Formula & Space group & Method & Work function [eV] \\
\hline
MgTaN$_2$(10-14) surface & R-3m, rhombohedral & DFT-r2SCAN & 2.5 \\